Calculations on WMo (Cmmm) (-2% biaxial strain in the (100) plane) with PET-OMat-S (machine-learned potential) yield an E(ε) − E(0) of 21.51 meV atom⁻¹ and a mean biaxial stress (tension positive) of -11.00 GPa.

With GW (G0W0 from PBE), we obtain for RbAlO₂ (rubidium aluminate) (Fd3̄m) a computed bandgap energy of 5.7 eV.

With DFT-PBEsol, we obtain for TaNbO5 (Pm) (+2% uniaxial strain along [100]) (remark: doubtful) an electron band mass of 0.72 m₀.

With PET-OMat-S (machine-learned potential), we obtain for RhNiAl₂ (P4/mmm) (-3.6% biaxial strain in the (001) plane) (remark: without LO-TO splitting) a highest-frequency Γ mode without LO–TO splitting of 362 cm⁻¹.

Calculations on RbTl₂CrF₆ (Fm3̄m) with PBE+U yield an a of 9.201 Å.

Calculations on Tm₅Ni₂Bi (I4/mcm) with DFT-PBE yield a formation energy of -0.5 eV/atom.

Calculations on a two-dimensional structure of ZnHgBr₄ (+1.2% biaxial strain in its plane) with DFT-PBEsol yield a softest optical mode frequency at q = 0 (negative if unstable) of 37.93 cm⁻¹.

With DFT (r2SCAN), we obtain for high quartz (silicon dioxide) (+2% biaxial strain in the (11-20) plane) a mean biaxial stress (tension positive) of 4.494 GPa.

Calculations on face-centered cubic aluminum (started as fcc) with revPBE+D3(BJ) yield a bulk modulus of 94 GPa. Measurements on it find a bulk modulus of 70 GPa (approximate).

With MACE-MPA-0 (machine-learned potential), we obtain for Ba₃SeTe₂ (P6̄m2) a polycrystalline shear modulus in the Voigt-Reuss-Hill approximation of 17.92 GPa, a Young's modulus E in the Hill approximation of 44.91 GPa, an elastic tensor component C11 of 51.34 GPa, an elastic tensor component C12 of 19.19 GPa, an elastic tensor component C13 of 17.73 GPa and an elastic tensor component C33 of 61.68 GPa.

Calculations on ZrPb (Pnma) with WC yield a N(E) within ~0.2 eV of EF of 0.338 states/eV per atom.

Calculations on Mg2Pt (P6222) with PET-OMat-S (machine-learned potential) (remark: without LO-TO splitting) yield a highest-frequency Γ mode without LO–TO splitting of 296 cm⁻¹.